Computed values

- YAgCuIn [F-43m]: PBEsol lattice constant a 6.724 Å, density 8.197 g/cm³, mean distance to the nearest neighbour 2.912 Å
- Mg3WPd12 [P4/mmm, tetragonal], at 6 GPa: r2SCAN lattice constant a 3.871 Å, lattice constant c 15.63 Å, density 10.88 g/cm³, mean distance to the nearest neighbour 2.716 Å, shortest distance from W to its first shell of neighbours 2.696 Å, longest distance from W to its first shell of neighbours 2.737 Å
- WNi2Si3 [Pmc21], -0.75% biaxial strain in the (100) plane: r2SCAN lattice constant a 3.454 Å, lattice constant b 8.577 Å, lattice constant c 5.144 Å, density 8.402 g/cm³, mean distance to the nearest neighbour 2.296 Å, shortest distance from W to its first shell of neighbours 2.501 Å
- Mn3Co3Ni2 [Immm], +2% biaxial strain in the (100) plane: PBEsol lattice constant a 2.840 Å, lattice constant b 3.945 Å, lattice constant c 15.71 Å, density 8.658 g/cm³, mean distance to the nearest neighbour 2.410 Å, shortest distance from Mn to its first shell of neighbours 2.394 Å
- CoPt4Ni3Si4 [Pm, monoclinic], -1.5% equibiaxial strain in (001): r2SCAN lattice constant a 5.793 Å, lattice constant b 3.621 Å, lattice constant c 7.149 Å, density 12.49 g/cm³, mean distance to the nearest neighbour 2.311 Å, shortest distance from Ni to its first shell of neighbours 2.209 Å
- FeCoPd4Ni10 [C2/m, monoclinic], +1% uniaxial strain parallel to [010]: PBEsol lattice constant a 5.508 Å, lattice constant b 15.14 Å, lattice constant c 5.086 Å, density 9.935 g/cm³, mean distance to the nearest neighbour 2.461 Å, shortest distance from Ni to its first shell of neighbours 2.432 Å
- Mn3GaVSe8 [R3m, rhombohedral], +1% equibiaxial strain in (0001): PBEsol (remark: doubtful) lattice constant a 7.208 Å, lattice constant c 16.83 Å, density 6.035 g/cm³, mean distance to the nearest neighbour 2.396 Å, shortest distance from Mn to its first shell of neighbours 2.387 Å, longest distance from Mn to its first shell of neighbours 2.872 Å
- Fe2ZnAl [I4/mmm, tetragonal], ferromagnetic configuration: r2SCAN lattice constant a 3.579 Å, lattice constant c 15.83 Å, density 6.685 g/cm³, mean distance to the nearest neighbour 2.531 Å
- Pd5AuBi4 [Immm], at 4 GPa: r2SCAN lattice constant a 3.835 Å, lattice constant b 8.703 Å, lattice constant c 12.33 Å, density 12.63 g/cm³, mean distance to the nearest neighbour 2.782 Å, shortest distance from Pd to its first shell of neighbours 2.725 Å
- PtCo4Ni3 [Pmm2, orthorhombic], -1% equibiaxial strain in (010): PBEsol lattice constant a 2.499 Å, lattice constant b 3.548 Å, lattice constant c 9.926 Å, density 11.45 g/cm³, mean distance to the nearest neighbour 2.398 Å, shortest distance from Pt to its first shell of neighbours 2.499 Å
- Hf3Pd2Al3 [P-62m, hexagonal], -3% uniaxial strain parallel to [1-100]: r2SCAN lattice constant a 6.974 Å, lattice constant c 3.392 Å, density 9.476 g/cm³, mean distance to the nearest neighbour 2.726 Å, shortest distance from Hf to its first shell of neighbours 2.718 Å, longest distance from Hf to its first shell of neighbours 3.392 Å
- POFCl2 [P2_1/c, monoclinic]: r2SCAN+D3(BJ) lattice constant a 9.242 Å, lattice constant b 5.505 Å, lattice constant c 8.984 Å, density 2.206 g/cm³, mean distance to the nearest neighbour 1.679 Å, β of the conventional cell 115.6 °